Calculated properties

Task: estimate the PBEsol ΔSCF on r2SCAN+rVV10 geometries result for a surface Ga atom (bonded to 3 O, and to Cl of the adsorbate; 0.1 Å below the adsorbate-free surface's top heavy atom; Ga-O 1.81 to 1.87 Å, Ga-adsorbate Cl 2.31 Å) beside reacted SiMe3Cl (split into C3H9Si (on O) and Cl (on Ga)) on bare (010) face of beta-Ga$_{2}$O$_{3}$ (surface coverage 0.73 nm⁻²) (remark: its lab check passed, but had no case like this; the surface is metastable, as it has a lower form; other products may be lower).
Answer: Ga 2p3/2 binding energy shift relative to the substrate peak 0.86 eV

Q: What does r2SCAN ΔSCF on r2SCAN+rVV10 geometries give for a surface Ga atom (bonded to 3 N, and to Cl of the adsorbate; level with the adsorbate-free surface's top heavy atom) beside reacted AlCl3 (split into AlCl2 (on Ga and N) and Cl (on Ga)) on bare GaN(10-10) (coverage 1.01 per nm²) (remark: its lab check passed, but had no case like this; other products may be lower)?
A: The Ga 2p3/2 binding energy shift relative to the substrate peak is 0.58 eV, the Ga 2p3/2 CLS in the initial-state approximation, relative to the substrate peak is 0.39 eV and the final-state contribution to the Ga 2p3/2 core-level shift relative to the substrate peak is 0.19 eV.

Q: What does PBEsol ΔSCF on r2SCAN+rVV10 geometries give for a surface Ga atom (bonded to 3 As, and to C of the adsorbate; 0.3 Å below the adsorbate-free surface's top heavy atom) beside intact adsorbed hexafluorobutadiene on clean GaAs(110) (surface coverage 0.74 nm⁻²) (remark: its lab check passed, but had no case like this)?
A: The Ga 2p3/2 binding energy shift relative to the substrate peak is -0.13 eV.

Q: What does PBEsol ΔSCF on r2SCAN+rVV10 geometries give for a surface Ga atom (bonded to 3 O, and to N of the adsorbate; 1.5 Å below the adsorbate-free surface's top heavy atom) beside the adsorbed product of the step O-SnMe(NMe2)2* + H2O → O-SnMe(NMe2)(OH)* + HNMe2 (earlier: SnMe(NMe2)3 binds at O-H and loses NMe2 as HNMe2) on amorphous InGaZnO4 with 6.9 OH per nm² (coverage 0.86 per nm²) (remark: its lab check passed, but had no case like this; one small patch, and a learned potential made the glass; the surface is metastable, as it has a lower form; the product may have lower forms)?
A: The Ga 2p3/2 binding energy shift relative to the substrate peak is 0.54 eV.

Q: What does r2SCAN ΔSCF on r2SCAN+rVV10 geometries give for a Ga atom (bonded to 3 C, and to O of the surface) of intact adsorbed GaEt3 on OH/NH-terminated β-Si$_{3}$N$_{4}$(0001) with 6.0 OH nm⁻² and 6.0 NH nm⁻² (surface coverage 0.67 nm⁻²) (remark: not checked against measurements; the surface is metastable, as it has a lower form)?
A: The Ga 2p3/2 core-level binding-energy shift relative to Ga bonded to 3 C in gaseous GaEt3 is -1.22 eV, the initial-state part of the Ga 2p3/2 shift (relative to Ga bonded to 3 C in gaseous GaEt3) is -0.33 eV and the final-state (screening) part of the Ga 2p3/2 shift (relative to Ga bonded to 3 C in gaseous GaEt3) is -0.89 eV.

Task: estimate the PBEsol ΔSCF on r2SCAN+rVV10 geometries result for a Ga atom (bonded to 3 C, and to Ge of the surface) of intact adsorbed GaMe3 on bare Ge(100), with buckled dimers (p(2×2)) (coverage 0.78 per nm²) (remark: not checked against measurements; at best metastable, as a reacted form is lower).
Answer: chemical shift of the Ga 2p3/2 binding energy referenced to Ga bonded to 3 C in trimethylgallium (TMG) vapor -2.94 eV